* α-cristobalite SiO2(101) with 4.9 single silanols per nm², band of the O-H stretch of hydrogen-bonded OH bonded to Si (one mode per cell) at the reacting site after the step O-H* + Hf(NEtMe)4 → O-Hf(NEtMe)3* + HNEtMe, 1.6 nm² cell: r2SCAN+rVV10 (remark: not checked against measurements; the product may have lower forms) IR intensity per cell with the field normal to the surface 590 km/mol
* bare buckled-dimer Si(100)-p(2×2) surface, band of the antisymmetric deformation of CH3 bonded to Si (mixed with the umbrella of CH3 bonded to N; 6 modes per cell) at the reacting site after the step SiMe3(NMe2) → SiMe3* + NMe2*, 1.2 nm² cell: GGA-PBEsol (remark: not checked against measurements; the product may have lower forms) IR intensity per cell with the field normal to the surface 4.3 km/mol
* β-Si3N4(0001) with 6.0 Cl and 6.0 NH per nm², band of the bend of NH bonded to two Si (mixed with the antisymmetric Si-N stretch of NH bonded to two Si; 9 modes per cell), 1.5 nm² cell: rev-vdW-DF2 (remark: not checked against measurements) IR intensity per cell with the field normal to the surface 91 km/mol
* hydroxylated α-Al2O3(0001) slab bearing 15.3 bridging OH per square nanometer of surface, band of the bend of OH bonded to two Al (the higher in wavenumber of 2 such; 21 modes per cell), 1.4 nm² cell: r2SCAN+rVV10 (remark: not checked against measurements) IR intensity per cell with the field normal to the surface 240 km/mol
* Ge(111), with one Cl on each top Ge atom, band of the Ge-Cl stretch of Cl bonded to Ge (mixed with the motion of the slab's own bonds; 9 modes per cell), 1.2 nm² cell: GGA-PBEsol (remark: not checked against measurements) IR intensity per cell with the field normal to the surface 48 km/mol
* GaN(0001) with three NH2 and one NH3 per four surface Ga atoms (one adsorbate on each), band of the scissor of NH2 bonded to Ga (the 3rd highest in wavenumber of 4 such; 2 modes per cell), 1.0 nm² cell: rev-vdW-DF2 (remark: not checked against measurements; the slab has an unscreened polarization field) IR intensity per cell with the field normal to the surface 0.0 km/mol